First-principles data

crystal	symmetry	case	theory	remark	result	observed
Ca3Pt4Zn7	P-1	Cd substituting for Ca (18-fold site), 1 in 6	PBEsol	-	substitution energy 1.67 eV	-
Na3Sr3Sb2Bi	-	film with its surfaces parallel to the (10-10) planes, ca. 14 Å thick, in the ordered crystal's own setting	vdW-DF3-opt1	-	ionization energy 3.02 eV	-
CaMg8Al4	#12	neutral calcium on the aluminum site, 26-atom host supercell	r2SCAN	-	mean outward shift of the defect site's first shell of neighbours 0.126 Å; largest shift of a host atom 0.172 Å	-
AgInSn2(110)	#123	thickness t = 11.7 Å	PBEsol	-	density of states within about 0.2 eV of the Fermi level 0.472 states/eV per atom	-
MgIrZn2	#139	platinum-on-iridium substitution, on 1 of 9 sublattice sites	r2SCAN	-	substitution energy -0.91 eV	-
TaCo2Al	#225	gold-on-cobalt substitution, on 1 of 16 sublattice sites	SevenNet-l3i5 (machine-learned potential)	-	substitution energy 0.92 eV	-
IrCu3Al6	P3m1	-	PBEsol	-	elastic constant C33 313.2 GPa; elastic constant C44 74.32 GPa; Poisson's ratio (Hill average) 0.238; longitudinal speed of sound in a polycrystal 6.223 km/s; transverse speed of sound in a polycrystal 3.649 km/s; elastic Debye temperature 490.0 K	-
MoPt3	P63/mmc	-	HSE06	-	calculated band gap 0.00 eV	-
NiAs-type AuSn	-	yttrium-on-gold substitution, on 1 of 16 sublattice sites	r²SCAN+SOC	doubtful: it includes the strain energy of another functional's geometry	substitution energy -0.31 eV	-
BaCa2Ti3F18	#71	-	PBEsol	doubtful: the cell and its end members may not have kept one structure	energy of mixing from BaTiF6 and CaTiF6 in the Fm-3m structure 16.34 meV/atom	-
IrNi3Si2	#26	-	HSE06	-	density of states within about 0.4 eV of the Fermi level 0.185 states/eV per atom	-
Hf6N2O	#162	neutral hafnium monovacancy, pure-element reservoirs, 27-atom supercell	HSE06	doubtful: it includes the strain energy of another functional's geometry	defect formation energy 3.57 eV	-
Sr3EuMg4Bi8	#38	-	MACE-MPA-0 (machine-learned potential)	-	energy of formation -0.59 eV/atom	-
Sc3GeS2	#164	cobalt-on-germanium substitution, on 1 of 4 sublattice sites	LDA	doubtful: it includes the strain energy of another functional's geometry	substitution energy 1.91 eV	-
HgTlCl(100)	#129	thickness t = 8.7 Å	TASK	-	ionization energy 5.52 eV	-
Pt2PdGe4(11-20)	#166	thickness t = 4.0 Å	MS-PBEl	-	density of states within about 0.2 eV of the Fermi level 0.598 states/eV per atom	-
Tl2MnGeCl6	#148	neutral chlorine self-interstitial, pure-element reservoirs, 30-atom supercell	vdW-DF2	not the ground state; doubtful: it includes the strain energy of another functional's geometry	defect formation energy 0.81 eV	-
AgCd2GaSe4	#121	-	HSE06	-	calculated widest gap near the Fermi level 1.409 eV; calculated gap between filled and empty levels 1.409 eV	AgCd2GaSe4 (phase not stated): band gap = 1.74 eV (77 K, approximate value)
InGa	#65	-	PBEsol	-	calculated band gap 0.00 eV	-
AgInSiSe4	I-4	-	optB86b-vdW	doubtful: it includes the strain energy of another functional's geometry	energy of formation -0.39 eV/atom	-
chalcopyrite CdSiAs2	-	gallium-on-cadmium substitution, on 1 of 10 sublattice sites	PET-OMat-S (machine-learned potential)	-	substitution energy 0.21 eV	-
TaNbW2	P4/mmm	-	HSEsol+SOC	-	calculated band gap 0.00 eV	-
PbCd2STe2	#156	zinc-on-cadmium substitution (next to 4 Te), on 1 of 8 sublattice sites	optPBE-vdW	-	calculated widest gap near the Fermi level 0.778 eV; calculated gap between filled and empty levels 0.778 eV	-
Ba2SrSn2Sb4(010)	#12	thickness t = 5.3 Å	HSE06	-	calculated band gap 0.48 eV	-